First-principles data

Q: What does r²SCAN give for La2YGaO6 in Cmc2_1, #36?
A: The volume per atom is 14.9 Å³ per atom.